Computed values

| Formula | Symmetry | Theory | Remark | Enthalpy of formation [eV/atom] | experiment |
|---|---|---|---|---|---|
| Ta4MoFe3 | I4/mmm | MACE-MPA-0 (machine-learned potential) | - | -0.2 | - |
| rhombohedral ordered Cd0.75Zn0.25Te | R3m | HSE06 | - | -0.6 | - |
| BAl6P6Sb | R3m | PET-OMAD-S (machine-learned potential) | - | -0.3 | - |
| rhombohedral VPt2Al4 | R-3m | vdW-DF2 | not the ground state; doubtful: it includes the strain energy of another functional's geometry | -0.8 | - |
| rhombohedral Li3CuCl4 | R3m | r2SCAN | - | -1.7 | - |
| orthorhombic Hf2ZrGeS8 | Cmmm | PBEsol | - | -1.1 | - |
| orthorhombic FeCo2Pt5 | Cmmm | PBEsol | - | -0.1 | - |
| Ba2Cu2Cd2S5 | C2/m | AM05 | doubtful: it includes the strain energy of another functional's geometry | -1.0 | - |
| NaLiNb2Se4 | P-3m1 | PET-OMat-S (machine-learned potential) | - | -1.1 | - |
| orthorhombic In2AgSb | Amm2 | HSE06 | doubtful: it includes the strain energy of another functional's geometry | 0.0 | - |
| triclinic Ir2RhS8 | P-1 | PBEsol | - | -0.5 | - |
| rhombohedral Sc4PtNi2Sn | R-3m | vdW-DF-cx | - | -0.7 | - |
| trigonal KCdCrBr6 | P312 | PBEsol | - | -1.1 | - |
| rhombohedral TaMo6 | R-3m | HSE06 | - | -0.1 | - |
| SrYZn2Ga2 | P-3m1 | HSE06 | doubtful: it includes the strain energy of another functional's geometry | -0.5 | - |
| cubic HfO2 | - | PBEsol | - | -3.6 | HfO2 (phase not stated): formation enthalpy -1113.7 kJ/mol |
| Be8HfTa3 | Fmmm | r2SCAN-L | doubtful: it includes the strain energy of another functional's geometry | -0.2 | - |
| orthorhombic V2Cu3Pd3 | Fmmm | HSE06 | - | -0.3 | - |
| triclinic C9H7Sb3 | P-1 | r2SCAN | doubtful: it includes the strain energy of another functional's geometry | 0.4 | - |
| orthorhombic VMnCoPt | Pmmm | PET-OMat-S (machine-learned potential) | - | -0.3 | - |
| orthorhombic CuCo2Sn2 | Pmma | optB88-vdW | doubtful: it includes the strain energy of another functional's geometry | 0.0 | - |
| monoclinic Pb3SnTe3S | Cm | r2SCAN | - | -0.5 | - |
| monoclinic CuCd2InSe4 | Cm | SOGGA | - | -0.4 | - |
| tetragonal ZrMoSi | I4/mmm | TM | - | -0.7 | - |